At the r2SCAN meta-GGA level, SrCu4Al4 in I4/m shows a mean Bader basin volume V$_{Bader}$ of Sr of 21.3 Å³, a mean Bader basin volume V$_{Bader}$ of Cu of 24.4 Å³ and a mean Bader basin volume V$_{Bader}$ of Al of 10.1 Å³.

According to r2SCAN meta-GGA, Pt3Cu12Au in P4/mmm has a mean Bader basin volume V$_{Bader}$ of Pt of 17.7 Å³, a mean Bader basin volume V$_{Bader}$ of Cu of 10.9 Å³ and a mean Bader basin volume V$_{Bader}$ of Au of 17.9 Å³.

At the r2SCAN meta-GGA level, tetragonal Mn$_3$Ni$_9$Ga$_4$ in P4/mmm shows a mean Bader basin volume V$_{Bader}$ of Mn of 10.5 Å³, a mean Bader basin volume V$_{Bader}$ of Ni of 12.0 Å³ and a mean Bader basin volume V$_{Bader}$ of Ga of 12.1 Å³.

According to r2SCAN meta-GGA, SrZnSn2 in P21/m has a mean Bader basin volume V$_{Bader}$ of Sr of 21.2 Å³, a mean Bader basin volume V$_{Bader}$ of Zn of 20.2 Å³ and a mean Bader basin volume V$_{Bader}$ of Sn of 34.0 Å³.